Computed values

* CsAcSSe (space group R3m), (11-20) surface, 8.9 Å film: DFT-HSE06 EA 1.55 eV
* SrCF (space group C2/m), (0 1 0) surface plane, d_slab = 10.2 Å: DFT-r2SCAN EA 0.97 eV
* ordered Mg0.25Zn0.75Te (space group P3m1), (11-20) surface plane, d_slab = 8.7 Å: r2SCAN+rVV10 EA 3.15 eV
* scandium tribromide, substitutional Se impurity at the Br site in a sheet, with 4.17% selenium: r2SCAN+D3(BJ)-ATM EA 5.97 eV
* AgInP2Se6 (space group P-31c), sheet, 2 layers: rVV10 EA 4.99 eV
* Te2Se, neutral Se-on-Te antisite (3-fold site) in a sheet, 48-atom cell: DFT-HSE06 (remark: doubtful) EA 4.96 eV
* AgGaO2 (space group Pna21), (010) surface, 14.2 Å film: r2SCAN+rVV10+SOC EA 5.36 eV
* PbBi2Po4 (space group R-3m), sheet, 2 layers: r2SCAN+rVV10 EA 4.41 eV
* In2S2Se (space group R-3m), free-standing 2D crystal, 2-layer-thick film: DFT-PBEsol (remark: doubtful: the cells may differ in a second way, such as a distortion that only some of them made, so their differences needn't come from the stated change) EA 5.38 eV
* SnHf2Se6, free-standing 2D crystal: DFT-PBEsol EA 5.62 eV
* ScKSe2 (space group R3m), (11-20) surface plane, d_slab = 5.9 Å: DFT-HSE06 EA 2.45 eV
* Al2InAs3 (space group Pmn21), (1 0 0) surface plane, d_slab = 8.2 Å: DFT-PBEsol EA 4.14 eV
* InGa2AlP4 (space group P3m1), (11-20) surface, 3.9 Å film: HISS EA 3.53 eV
* sodium tetrafluoroaluminate (space group Cmcm), (1 1 0) surface plane, d_slab = 10.6 Å: DFT-HSE06 EA 1.33 eV
* Sc2YN3 (space group P21/m), (1 0 0) surface plane, d_slab = 11.3 Å: DFT-PBEsol EA 2.75 eV
* OsCrTlO6 (space group P312), (11-20) surface plane, d_slab = 5.1 Å: PBEsol+SOC EA 5.08 eV